First-principles data

formula, system, theory, remark, result
NbSi2(10-12) slab with one Pd atom substituted at the Nb site 1.2 Å below its Si-terminated surface, -, RPBE on rescaled rev-vdW-DF2 geometries, the same calculation in rev-vdW-DF2 missed its lab check on pure metals, Pd_Nb defect formation energy with chemical potentials from solid Pd and solid Nb 0.50 eV; segregation energy ΔE_seg referenced to a like site 4.1 Å beneath the surface (negative values favour this site) -1.22 eV
"Nb_Si in PtSi(011) (Si-terminated, top-plane site)", lattice parameters b < a < c, RPBE on rescaled rev-vdW-DF2 geometries, "the same calculation in rev-vdW-DF2 missed its lab check on pure metals; magnetic, but relaxed without spin", Nb_Si defect formation energy with chemical potentials from solid Nb and solid Si 2.06 eV; segregation energy ΔE_seg referenced to a like site 5.1 Å beneath the surface (negative values favour this site) 0.26 eV
Y on Ru's site in amorphous Ru50Zr50, mean over sites, r²SCAN, not checked against measurements; a learned potential made the glass, "ΔE_sub, reference: bulk Y, bulk Ru 1.50 eV"
Pd(111) with one Pd atom 2.3 Å below the surface replaced by H, "H off-centre in the vacancy, vacancy formation energy included", rev-vdW-DF2, this method missed its lab check on pure metals, "substitution energy of H for Pd, H from gaseous ½ H2, Pd returned to solid Pd 0.85 eV; segregation energy ΔE_seg referenced to a like site 4.5 Å beneath the surface (negative values favour this site) -0.15 eV"
Sb on W's site in amorphous Ni55W45, mean over sites, RPBE on r²SCAN geometries, not checked against measurements; a learned potential made the glass; only 1 site gave a value, "ΔE_sub, reference: bulk Sb, bulk W 0.75 eV"
Ga_Ti defect 3.8 Å beneath the Si/Ti-terminated (0001) surface of Ti5Si3, -, BEEF-vdW on rescaled rev-vdW-DF2 geometries, "the same calculation in rev-vdW-DF2 missed its lab check on pure metals; run without spin, though it may be magnetic", "substitutional impurity formation energy (μ_Ga set by gaseous GaH3 minus 3/2 H2, μ_Ti by bulk solid Ti) 0.25 eV"
V substituted at the Mo position in non-crystalline MoN, averaged over sites, PBEsol on r²SCAN geometries, not checked against measurements; a learned potential made the glass, "ΔE_sub, reference: bulk V, bulk Mo -1.10 eV"
Pd substituting for one Al atom at a depth of 4.1 Å in Al/Co-terminated CoAl(110), -, r²SCAN+rVV10 on rescaled rev-vdW-DF2 geometries, the same calculation in rev-vdW-DF2 missed its lab check on pure metals; the slab may have a lower magnetic state, Pd_Al defect formation energy with chemical potentials from solid Pd and solid Al 2.53 eV
substitutional rhodium impurity on a host site 3.9 Å below the stepped (10-15) face of ruthenium, -, RPBE on rescaled rev-vdW-DF2 geometries, the same calculation in rev-vdW-DF2 missed its lab check on pure metals, Rh_Ru defect formation energy with chemical potentials from solid Rh and solid Ru -0.01 eV
Ir substituting for one Al atom at a depth of 4.2 Å in Al/Ru-terminated RuAl(110), -, RPBE on rescaled rev-vdW-DF2 geometries, the same calculation in rev-vdW-DF2 missed its lab check on pure metals, Ir_Al defect formation energy with chemical potentials from solid Ir and solid Al 2.00 eV
Be on Ta's site in amorphous Ta50Si20N30, mean over sites, r²SCAN, not checked against measurements; a learned potential made the glass, "ΔE_sub, reference: bulk Be, bulk Ta 1.19 eV"
Al-terminated NiAl(100) surface with one Al atom at 2.9 Å depth replaced by Ir, -, rev-vdW-DF2, this method missed its lab check on pure metals; the clean slab may be magnetic, Ir_Al defect formation energy with chemical potentials from solid Ir and solid Al 0.71 eV
Si-terminated (021) surface of C49-TiSi2 containing one Mo-on-Ti point defect at a depth of 1.3 Å, lattice parameters a < c < b, r²SCAN+rVV10 on rescaled rev-vdW-DF2 geometries, the same calculation in rev-vdW-DF2 missed its lab check on pure metals; the real surface would probably be partly covered by its own adatoms, Mo_Ti defect formation energy with chemical potentials from solid Mo and solid Ti 0.89 eV; segregation energy ΔE_seg referenced to a like site 4.5 Å beneath the surface (negative values favour this site) -0.18 eV
one Pd solute atom at a substitutional site 5.2 Å under the FM Ni(100) surface, -, RPBE on rescaled rev-vdW-DF2 geometries, the same calculation in rev-vdW-DF2 missed its lab check on pure metals, substitution energy of Pd for Ni relative to solid Pd and ferromagnetic bulk Ni 0.20 eV
In substituted for one Mo atom 4.6 Å beneath the Mo/Si-terminated tetragonal MoSi2(110) surface, -, RPBE on rescaled rev-vdW-DF2 geometries, the same calculation in rev-vdW-DF2 missed its lab check on pure metals, "substitutional impurity formation energy (μ_In set by gaseous InH3 minus 3/2 H2, μ_Mo by bulk solid Mo) 3.41 eV"
Ag on one N site 4.3 Å below the TiN(100) surface, -, RPBE on rescaled rev-vdW-DF2 geometries, the same calculation in rev-vdW-DF2 missed its lab check on pure metals, "substitutional energy of Ag in place of N (Ag from bulk Ag, N to NH3 gas − 3/2 H2) 7.40 eV"